Calculated properties

According to HSE06@PBE, orthorhombic perovskite KNbO₃ has a theoretical Eg of 3.8 eV.